First-principles data

C dangling bond (backed by three Si, a C adatom over a second-layer C) with B in place of the C near the interface of SiO2 on the polar faces of 4H-SiC, 0.4 Å into the amorphous SiO₂ from interface 1, the Si face (0001) of 4H-SiC against SiO₂ | HISS (remark: one site in one model; one charge is only metastable; the same calculation in HSE06 missed its lab check) | trap energy ET − EV for the 0/-1 transition, with EV of 4H-SiC: 4.35 eV